* Ra2AuO3(001) slab (Immm, no. 71), 6.7 Å thick: r2SCAN+SOC mean density of states in a window of roughly ±0.2 eV centred on EF 0.069 states/eV per atom
* V3CoNi2 (P4/mmm), (110) surface, 3.5 Å film: r2SCAN+rVV10 mean density of states in a window of roughly ±0.2 eV centred on EF 1.334 states/eV per atom
* Fe2Co3Ni4 (C2/m, no. 12): r²SCAN mean density of states in a window of roughly ±0.2 eV centred on EF 0.660 states/eV per atom, spin polarization near the Fermi level -59.60 %, largest single-site spin moment (m_max) 3.041 μB
* LaCoZn(10-10) slab (P-62m, no. 189), 6.1 Å thick: r2SCAN+rVV10 (remark: doubtful) mean density of states in a window of roughly ±0.2 eV centred on EF 0.652 states/eV per atom
* RuPt(110) slab (P4/nmm, no. 129), 3.8 Å thick: HSE mean density of states in a window of roughly ±0.2 eV centred on EF 0.777 states/eV per atom
* Y3Cu (P4/mmm), (110) surface, 4.9 Å film: r²SCAN mean density of states in a window of roughly ±0.2 eV centred on EF 1.470 states/eV per atom
* Ni2AgIn2 (P-3m1), (0001) surface, 10.4 Å film: GGA-PBEsol mean density of states in a window of roughly ±0.2 eV centred on EF 0.603 states/eV per atom
* Mg3PtAu2 (P4/mmm), (110) surface, 6.7 Å film: WC mean density of states in a window of roughly ±0.2 eV centred on EF 0.309 states/eV per atom
* SrZn2AlSi (I4mm), (100) surface, 6.4 Å film: LDA (remark: doubtful) mean density of states in a window of roughly ±0.2 eV centred on EF 0.434 states/eV per atom
* Y8Zn2In(110) slab (C2/m, no. 12), 14.4 Å thick: r²SCAN mean density of states in a window of roughly ±0.2 eV centred on EF 1.039 states/eV per atom
* HfNb6Mo2 (C2/m), (100) surface, 9.8 Å film: r2SCAN+SOC mean density of states in a window of roughly ±0.2 eV centred on EF 1.105 states/eV per atom
* Rb2WF4Cl2 (C2/m, no. 12): optPBE-vdW mean density of states in a window of roughly ±0.2 eV centred on EF 1.180 states/eV per atom
* RbO2F2 (C2/m), (100) surface, 10.0 Å film: HSEsol mean density of states in a window of roughly ±0.2 eV centred on EF 0.489 states/eV per atom
* ZrCuSi2 (P4/nmm): LDA mean density of states in a window of roughly ±0.2 eV centred on EF 0.431 states/eV per atom
* WRu3Si2 (P4/mmm, no. 123): r2SCAN+SOC mean density of states in a window of roughly ±0.2 eV centred on EF 0.340 states/eV per atom
* La5NS4 (I4/mmm, no. 139): WC mean density of states in a window of roughly ±0.2 eV centred on EF 0.454 states/eV per atom
* VW3Cr4(110) slab (P4/mmm, no. 123), 10.5 Å thick: HSE mean density of states in a window of roughly ±0.2 eV centred on EF 0.561 states/eV per atom
* CaScCu2Ga2(11-20) slab (P-3m1, no. 164), 6.4 Å thick: GGA-PBEsol mean density of states in a window of roughly ±0.2 eV centred on EF 0.830 states/eV per atom
* WRu4Al3(100) slab (I4/mmm, no. 139), 4.2 Å thick: r2SCAN+SOC (remark: doubtful) mean density of states in a window of roughly ±0.2 eV centred on EF 1.063 states/eV per atom
* Hf2WIrO8(010) slab (Cmm2, no. 35), 10.2 Å thick: LDA mean density of states in a window of roughly ±0.2 eV centred on EF 0.217 states/eV per atom
* SrCa2Ga2 (I4/mmm), (100) surface, 14.5 Å film: HSE mean density of states in a window of roughly ±0.2 eV centred on EF 0.591 states/eV per atom
* TaMo2Si6(001) slab (C2/m, no. 12), 9.0 Å thick: LDA mean density of states in a window of roughly ±0.2 eV centred on EF 0.541 states/eV per atom
* LaRhNiSnAs(100) slab (P4/nmm, no. 129), 4.3 Å thick: r²SCAN mean density of states in a window of roughly ±0.2 eV centred on EF 0.659 states/eV per atom
* Ca3Pt2In3(10-10) slab (P-62m, no. 189), 6.4 Å thick: r2SCAN+SOC (remark: doubtful) mean density of states in a window of roughly ±0.2 eV centred on EF 0.722 states/eV per atom
* MgRuGa(110) slab (I4mm, no. 107), 11.2 Å thick: LDA mean density of states in a window of roughly ±0.2 eV centred on EF 0.649 states/eV per atom
* Hf2TiCrN4 (I-4m2), (100) surface, 6.6 Å film: r2SCAN+rVV10 mean density of states in a window of roughly ±0.2 eV centred on EF 0.227 states/eV per atom, largest single-site spin moment (m_max) 3.137 μB
* IrRh2In4, (10-11) film, about 8 Å thick (on the ordered crystal's own axes), with Al for the outermost In: LDA mean density of states in a window of roughly ±0.2 eV centred on EF 0.510 states/eV per atom
* MgScCu2, slab model of the (10-10) surface, ≈11-Å-thick layer with the outermost Cu substituted by Ag, indices in the ordered crystal's lattice basis: GGA-PBEsol mean density of states in a window of roughly ±0.2 eV centred on EF 0.757 states/eV per atom
* WRh3 (Pmmn), (001) surface, 4.7 Å film: HSEsol mean density of states in a window of roughly ±0.2 eV centred on EF 0.905 states/eV per atom
* SrAl(11-20) slab (R-3m, no. 166), 8.9 Å thick: r2SCAN+rVV10 mean density of states in a window of roughly ±0.2 eV centred on EF 0.992 states/eV per atom
* Sc4Pd2NiZn(11-20) slab (R-3m, no. 166), 4.6 Å thick: HSE mean density of states in a window of roughly ±0.2 eV centred on EF 0.754 states/eV per atom
* Mn2FeAl3(110) slab (P4/mmm, no. 123), 8.0 Å thick: HLE17 mean density of states in a window of roughly ±0.2 eV centred on EF 0.687 states/eV per atom, spin polarization near the Fermi level -41.10 %, largest single-site spin moment (m_max) 3.597 μB